According to RPBE//r2SCAN+rVV10, a neutral In atom on Al's site in H-covered AlN(0001)-2×2 with N adatoms (1.00 nm² cell) (remark: r2SCAN+rVV10 missed its lab check) has a segregation energy from the fifth atomic layer to the top atomic layer (a covered site) (negative if favourable) of -0.73 eV, a segregation energy from the fifth atomic layer to the top atomic layer (a site that bears an adatom) (negative if favourable) of -1.05 eV and a segregation energy from the fifth atomic layer to the third atomic layer (negative if favourable) of -1.08 eV.

At the rev-vdW-DF2//r2SCAN+rVV10 level, a neutral B atom on Ga's site in H-covered 2×2 GaN(0001) with adsorbed N adatoms (1.05 nm² surface cell) (remark: r2SCAN+rVV10 missed its lab check) shows a segregation energy from the fifth atomic layer to the top atomic layer (a covered site) (negative if favourable) of -0.54 eV and a segregation energy from the fifth atomic layer to the third atomic layer (negative if favourable) of -0.23 eV.

According to HSE06-D3(BJ)//r2SCAN+rVV10, a neutral Si atom on Ga's site in H-covered GaN(0001)-2×2 with N adatoms (1.05 nm² cell) (remark: r2SCAN+rVV10 missed its lab check; the polar slab has an unscreened field) has a segregation energy from the fifth atomic layer to the top atomic layer (a covered site) (negative if favourable) of -0.43 eV, a segregation energy from the fifth atomic layer to the top atomic layer (a site that bears an adatom) (negative if favourable) of 0.35 eV and a segregation energy from the fifth atomic layer to the third atomic layer (negative if favourable) of -0.38 eV.

At the RPBE//r2SCAN+rVV10 level, a neutral In atom on Ga's site in GaN (0001) face covered with adsorbed hydrogen (H on 3 of every 4 surface atoms, 1.05 nm² slab cell) (remark: r2SCAN+rVV10 missed its lab check) shows a segregation energy from the fifth atomic layer to the top atomic layer (a covered site) (negative if favourable) of -0.44 eV, a segregation energy from the fifth atomic layer to the top atomic layer (a threefold site) (negative if favourable) of -0.15 eV and a segregation energy from the fifth atomic layer to the third atomic layer (negative if favourable) of -0.04 eV.

According to r2SCAN+rVV10, a neutral Mg atom on Ga's site in H-covered 2×2 GaN(0001) with adsorbed N adatoms (1.05 nm² surface cell) (remark: this method missed its lab check; includes a rearrangement of the surface; other bonds change too; the polar slab has an unscreened field) has a segregation energy from the fifth atomic layer to the top atomic layer (a covered site) (negative if favourable) of -0.37 eV.